First-principles data

Compound	Symmetry	Method	Hole eff. mass (directional harmonic avg.) [m_e]
CdZn2STe2	Imm2	r²SCAN+SOC	0.220